First-principles data

Task: estimate the PBEsol ΔSCF on r²SCAN+rVV10 geometries result for a C atom (in C9H24N3Zr; bonded to 3 H and N; one of 3 alike) of the adsorbed product of the step N-H* + Zr(NEtMe)4 → N-Zr(NEtMe)3* + HNEtMe on β-Si3N4(0001) with 6.0 NH2 and 6.0 NH per nm² (coverage 0.67 per nm²) (remark: its lab check passed, but had no case like this; the product may have lower forms).
Answer: binding energy Eb of the carbon 1s level with respect to the vacuum level of the surface without adsorbates (calibrated to one measured line) 289.16 eV

Q: What does ωB97X-D3(BJ) give for the transition state of the gas-phase protolysis WH2Cp2 + HBr → WHCp2Br + H2 (on the singlet potential energy surface)?
A: The interatomic distance of the nascent H-H bond is 0.78 angstrom and the forming-bond H-H bond order (Mayer) is 0.79.

Task: estimate the PBEsol ΔSCF on r²SCAN+rVV10 geometries result for a W atom (in a molecule with no bond to the surface; bonded to 4 N) of intact adsorbed W(NtBu)2(NMe2)2 on α-cristobalite SiO2 (101) with silanol number αOH = 4.9 nm⁻² (single silanols) (adsorbed at an areal density of 0.61/nm²) (remark: its lab check passed, but had no case like this; its calibration, in a metal, may not carry over; less sure for a transition metal in a compound).
Answer: binding energy Eb of the tungsten 4f7/2 level with respect to the vacuum level of the surface without adsorbates (calibrated to one measured line) 38.45 eV

Q: What does HSE06 give for a Hf–W defect pair (Hf_In–W_In) in ZnGaInO4 [P2/m, #10] (ordered cation sublattice, on the In site of 6 O neighbours (2.19 Å mean bond length) and the In site of 6 O neighbours (2.19 Å mean bond length), net spin 1 μB at +3, 2 μB at +2, in a metastable state at +3) (remark: the pair isn't bound at some charges; such values missed their lab check)?
A: The photoluminescence linewidth at 0 K for recombination of a valence-band hole with the defect in charge state +2 is 0.46 eV.

Task: estimate the LAK on r²SCAN geometries result for a Zn atom (bonded to 4 O; 3.31 Å from the defect) at an O vacancy (charge +2; the missing O was bonded to 4 Zn; nearest metals Zn at 1.7 Å, Zn at 2.4 Å, Zn at 2.7 Å, Zn at 2.9 Å and In at 3.1 Å) in amorphous indium zinc oxide with an atomic In:Zn ratio of 1:5 (remark: such values missed their lab check; a learned potential made the glass; includes a lasting rearrangement of the glass).
Answer: C_Q (e²qQ/h) of ⁶⁷Zn -23.3 MHz

Q: What does r²SCAN give for an O atom (bonded to 2 Ga and 2 Zn; to 1 In, 2 Ga and 1 Zn without the defect; 2.90 Å from the defect) at interstitial H (charge -1; as a hydroxyl; nearest metals Ga at 2.3 Å, Zn at 2.5 Å, Zn at 3.0 Å, In at 3.2 Å and Zn at 3.4 Å) in In-Ga-Zn oxide (amorphous, 1:3:2 metal atomic ratio) (remark: not checked against measurements; a learned potential made the glass; metals trap two of the electrons, and in HSE06 such forms are almost never as stable as charge +1; without the cell's charged background, about 0.2 eV higher per unit of positive charge; with the core hole its sign may differ)?
A: The O 1s binding energy shift in the initial-state approximation, relative to the O mean in the pristine film is 0.10 eV and the initial-state O 1s core-level binding energy shift relative to the same atom in the defect-free structure is 0.24 eV.

Task: estimate the optB88-vdW on rev-vdW-DF2 geometries result for an ordered monolayer of the phosphonic acid C12H27O3P (R-PO(OH)2 → RPO3* + H2, R = dodecyl) on bare Ni(111) (4.81 molecules per nm², 1 per cell) (remark: not checked against measurements; noisy by about 0.05 eV).
Answer: WF of the uncoated surface 5.39 eV

Q: What does r²SCAN+rVV10 give for a loss peak (mostly the O-H stretch of OH bonded to Hf) in the infrared difference spectrum (after less before, reacting groups only, field normal to the surface, 20 cm-1 line width) of the step O-H* + TiCl4 → O-TiCl3* + HCl on hydroxylated monoclinic HfO2(-111), with 2.3 terminal OH and 2.3 bridging OH per nm² (1.3 nm² cell) (remark: such values missed their lab check in r2SCAN+rVV10; the product may have lower forms)?
A: The harmonic vibrational frequency is 3809 1/cm.